Computed values

Task: estimate the AM05 result for GeTiO<sub>4</sub> [F-43m, No. 216].
Answer: formation energy -2.30 eV/atom

Task: estimate the PET-OMAD-S (machine-learned potential) result for HfPdSiP [P4/nmm, No. 129].
Answer: formation energy -0.78 eV/atom

Task: estimate the PBEsol result for tetragonal rutile VO<sub>2</sub> (ε_[001] = -3.6%, uniaxial).
Answer: net spin moment 0.30 Bohr magnetons per atom

Task: estimate the PBE result for RbAlSiO<sub>4</sub> [P6<sub>3</sub>, No. 173] (+3% strain along the [11-20] axis, no transverse cell relaxation) (remark: doubtful).
Answer: hole conductivity effective mass (directional harmonic mean) 1.937 m_0

Task: estimate the PET-OMat-S (machine-learned potential) result for NbZr<sub>2</sub>O<sub>6</sub> [P-3m1, No. 164] (ε<sub>biax</sub> = +1.2% in the (0001) plane).
Answer: E<sub>strained</sub> − E<sub>unstrained</sub> 2.828 meV atom⁻¹ and avg. in-plane stress (+ = tension) 3.405 GPa

Q: What does revPBE give for FeAl6 [Cmcm]?
A: The density of states N(E) averaged over approximately E<sub>F</sub> ± 0.4 eV is 0.330 states/eV per atom.

Q: What does r2SCAN+SOC give for ZrAl3-type Pd<sub>3</sub>In [I4/mmm, No. 139] (remark: doubtful)?
A: The density of states N(E) averaged over approximately E<sub>F</sub> ± 0.2 eV is 0.269 states/eV per atom.

Task: estimate the CHGNet 0.3.0 (machine-learned potential) result for cubic perovskite PbSnO<sub>3</sub> [Pm-3m, No. 221] (ε_[001] = +2%, uniaxial).
Answer: E<sub>strained</sub> − E<sub>unstrained</sub> 2.942 meV atom⁻¹ and uniaxial stress (tension positive) 3.298 GPa